Computed values

We ran RPBE ΔSCF on r²SCAN+rVV10 geometries on a surface Ru atom (bonded to 9 Ru, and to Cl of the adsorbate; level with the adsorbate-free surface's top heavy atom; one of 2 alike) beside intact adsorbed SiMeCl3 on pristine Ru(0001) (coverage 0.99 per nm²) (remark: its lab check passed, but had no case like this; at best metastable, as a reacted form is lower) and found that its binding energy of the Ru 3d5/2 photoemission line (zero at the Fermi level, calibrated using one measured line) is 279.69 eV and its Ru 3d5/2 binding energy shift relative to the substrate peak is -0.30 eV.